Simulation summary

Ca-Ni-Sn compound CaNi$_4$Sn$_2$ in I4/mcm, No. 140, (101)-oriented surface, 8.1 Å slab; r²SCAN; work function 3.95 eV
CoI3 in R-3, sheet, 1 layer; r2SCAN+rVV10 (remark: doubtful); mean electron mass 7.11 m_e